{"formula": "α-AlF3", "sg": "R-3c", "case": "(10-10) surface, ending in F over AlF, from the bulk band edges", "xc": "HSE", "ionization potential (IP) [eV]": 13.12}